{"formula": "Mo3W5N8", "sg": "C2/m", "case": "-2.4% uniaxial strain along [001]", "xc": "MACE-MPA-0 (machine-learned potential)", "strain energy [meV/atom]": 16.30, "uniaxial normal stress (compression negative) [GPa]": -21.85}
{"formula": "NiAs-type MnSe", "case": "+1% [1-100] uniaxial strain", "xc": "PET-OMat-S (machine-learned potential)", "strain energy [meV/atom]": 0.427, "uniaxial normal stress (compression negative) [GPa]": 0.696}
{"formula": "TiO2-II", "sg": "Pbcn", "case": "under uniaxial strain of -1.5% in the [001] direction, other dimensions fixed", "xc": "DFT (LDA)", "strain energy [meV/atom]": 3.040, "uniaxial normal stress (compression negative) [GPa]": -5.967}
{"formula": "LiNbO3-type LiTaO3", "case": "+0.8% [0001] uniaxial strain", "xc": "DFT-PBEsol", "strain energy [meV/atom]": 0.479, "uniaxial normal stress (compression negative) [GPa]": 1.785}
{"formula": "WO3", "sg": "P-421m", "case": "+1.2% biaxial strain in the (001) plane", "xc": "PET-OMAD-S (machine-learned potential)", "strain energy [meV/atom]": 2.296, "mean biaxial stress (tension positive) [GPa]": 1.986}
{"formula": "Hf3Ta2NbC6", "sg": "C2/m", "case": "ε_biax = +1% in the (001) plane", "xc": "PET-MAD-S 1.6 (machine-learned potential)", "strain energy [meV/atom]": 3.213, "mean biaxial stress (tension positive) [GPa]": 4.376}
{"formula": "ordered W0.5Mo0.5S2", "case": "two-dimensional crystal, ε_biax = +4% in plane", "xc": "DFT-r2SCAN", "strain energy [meV/atom]": 48.55, "mean in-plane stress (σxx + σyy)/2 (negative in compression) [N/m]": 6.302}
{"formula": "InAlO3", "sg": "R32", "case": "ε_biax = -2.4% in the (10-10) plane", "xc": "MACE-MPA-0+D3(BJ) (machine-learned potential)", "strain energy [meV/atom]": 12.48, "mean biaxial stress (tension positive) [GPa]": -7.971}
{"formula": "MgCdTe2", "sg": "I-42d", "case": "+2% uniaxial strain along [001]", "xc": "DFT-PBE", "strain energy [meV/atom]": 0.966, "uniaxial normal stress (compression negative) [GPa]": 0.473}
{"formula": "CdI2-type MgI2", "case": "ε_biax = +1.6% in the (0001) plane", "xc": "optB88-vdW", "strain energy [meV/atom]": 3.220, "mean biaxial stress (tension positive) [GPa]": 0.870}
{"formula": "FeAg", "sg": "R-3m", "case": "+1.6% (10-10) biaxial strain, out-of-plane dimension fixed", "xc": "EAM (force field)", "strain energy [meV/atom]": 7.018, "mean biaxial stress (tension positive) [GPa]": 4.638}
{"formula": "In2Al2N3P", "sg": "Pmm2", "case": "+2.25% biaxial strain in the (001) plane", "xc": "PET-OMAD-S (machine-learned potential)", "strain energy [meV/atom]": 6.146, "mean biaxial stress (tension positive) [GPa]": 2.758}
{"formula": "Sn3Sb2Te6", "sg": "C2/m", "case": "ε_biax = +1% in the (010) plane", "xc": "PET-OMAD-S (machine-learned potential)", "strain energy [meV/atom]": 1.876, "mean biaxial stress (tension positive) [GPa]": 0.941}
{"formula": "W3AlC2", "sg": "P63/mmc", "case": "ε_biax = +2.25% in the (0001) plane", "xc": "MACE-MPA-0 (machine-learned potential)", "strain energy [meV/atom]": 13.66, "mean biaxial stress (tension positive) [GPa]": 7.696}
{"formula": "Sn3GeSi2N8", "sg": "Pm", "case": "ε_biax = -0.75% in the (100) plane", "xc": "PET-OMAD-S+D3(BJ) (machine-learned potential)", "strain energy [meV/atom]": 1.306, "mean biaxial stress (tension positive) [GPa]": -2.147}
{"formula": "Hf3ZrSe5Te3", "sg": "Pm", "case": "-4.5% biaxial strain in the (001) plane, other dimensions held", "xc": "PBE+D3(BJ)", "strain energy [meV/atom]": 37.74, "mean biaxial stress (tension positive) [GPa]": -5.522}
{"formula": "In3P2As", "sg": "I-4m2", "case": "ε_biax = +0.8% in the (100) plane", "xc": "PET-OMat-S (machine-learned potential)", "strain energy [meV/atom]": 1.229, "mean biaxial stress (tension positive) [GPa]": 0.882}
{"formula": "WCu", "sg": "P4/nmm", "case": "-0.8% biaxial strain in the (100) plane", "xc": "PET-MAD-S 1.6 (machine-learned potential)", "strain energy [meV/atom]": 1.688, "mean biaxial stress (tension positive) [GPa]": -2.396}
{"formula": "Ta2Nb4AsP5", "sg": "Imm2", "case": "ε_biax = +1.5% in the (001) plane", "xc": "PET-OMAD-S (machine-learned potential)", "strain energy [meV/atom]": 7.346, "mean biaxial stress (tension positive) [GPa]": 4.881}
{"formula": "rhombohedral BaTiO3", "case": "-2% [0001] uniaxial strain", "xc": "PET-OMat-S (machine-learned potential)", "strain energy [meV/atom]": 3.459, "uniaxial normal stress (compression negative) [GPa]": -4.185}
{"formula": "InGaSSe", "sg": "P-6m2", "case": "+1.5% (0001) biaxial strain, out-of-plane dimension fixed", "xc": "PET-OMAD-S+D3(BJ) (machine-learned potential)", "strain energy [meV/atom]": 3.672, "mean biaxial stress (tension positive) [GPa]": 1.601}
{"formula": "ordered Hf0.25Zr0.75O2", "sg": "P-4m2", "case": "ε_biax = +1.5% in the (001) plane", "xc": "DFT-PBEsol", "strain energy [meV/atom]": 8.455, "mean biaxial stress (tension positive) [GPa]": 8.262}
{"formula": "In2GaAlSbAs3", "sg": "Cm", "case": "-3% [100] uniaxial strain", "xc": "PET-OMat-S (machine-learned potential)", "strain energy [meV/atom]": 7.008, "uniaxial normal stress (compression negative) [GPa]": -2.646}
{"formula": "PtNi2", "sg": "Immm", "case": "-2% uniaxial strain along [100]", "xc": "MEAM (force field)", "strain energy [meV/atom]": 4.044, "uniaxial normal stress (compression negative) [GPa]": -5.466}
{"formula": "WCrS2Se2", "sg": "P3m1", "case": "+1.12% shear strain between [11-20] and [0001]", "xc": "rev-vdW-DF2", "strain energy [meV/atom]": 0.133, "shear stress [GPa]": 0.179}
{"formula": "Bi2Se3", "case": "two-dimensional crystal, ε_biax = +1.6% in plane", "xc": "MACE-MPA-0 (machine-learned potential)", "strain energy [meV/atom]": 2.222, "mean in-plane stress (σxx + σyy)/2 (negative in compression) [N/m]": 0.471}
{"formula": "ordered Hg0.5Zn0.5S", "sg": "P3m1", "case": "+3% (11-20) biaxial strain, out-of-plane dimension fixed", "xc": "PET-OMat-S (machine-learned potential)", "strain energy [meV/atom]": 16.52, "mean biaxial stress (tension positive) [GPa]": 3.527}
{"formula": "MgBi2TiO6", "sg": "R3", "case": "+1.6% biaxial strain in the (0001) plane", "xc": "DFT (LDA)", "strain energy [meV/atom]": 5.708, "mean biaxial stress (tension positive) [GPa]": 5.008}
{"formula": "La4MnFe3Si4", "sg": "P-4m2", "case": "ε_biax = +3% in the (110) plane", "xc": "MACE-MPA-0 (machine-learned potential)", "strain energy [meV/atom]": 11.56, "mean biaxial stress (tension positive) [GPa]": 2.863}
{"formula": "Ba2TiSnO6", "sg": "P4/mmm", "case": "+2.4% [001] uniaxial strain", "xc": "DFT-PBE", "strain energy [meV/atom]": 4.916, "uniaxial normal stress (compression negative) [GPa]": 4.743}
{"formula": "Ge2Bi2Te5", "sg": "Cm", "case": "+1% biaxial strain in the (100) plane", "xc": "DFT-PBE", "strain energy [meV/atom]": 1.622, "mean biaxial stress (tension positive) [GPa]": 0.771}
{"formula": "Cu2InAlO4", "sg": "P-3m1", "case": "-1.5% biaxial strain in the (10-10) plane", "xc": "DFT-PBEsol", "remark": "doubtful", "strain energy [meV/atom]": 6.351, "mean biaxial stress (tension positive) [GPa]": -5.173}